DFT results

PtBa₄O₆ in R3̄c, put: acceptor, on: cation, density: 19, kelvin: 700, level: hse06-edges by py-sc-fermi, on r2SCAN's energies with HSE06's band edges → log10 of the free holes per cm³ at 700 K 17.3, Fermi level at 700 K, above the valence-band top 0.41 eV
ZnMg₃O₄ in Pm3̄m, put: acceptor, on: cation, density: 19, kelvin: 700, level: hse06-edges, depth: 0.41 by py-sc-fermi, on r2SCAN's energies with HSE06's band edges (remark: with a chosen level of 0.41 eV) → log10 of the free holes per cm³ at 700 K 18.4, Fermi level at 700 K, above the valence-band top 0.39 eV